First-principles data

Formula & Symmetry & Case & Method & Remark & Atomic volume [Å^3/atom] \\
\hline
ordered Ba$_{0.5}$Ca$_{0.5}$CrO$_3$ & P4/mmm, #123 & -2% (001) biaxial strain & MACE-MPA-0 (machine-learned potential) & not the ground state & 12 \\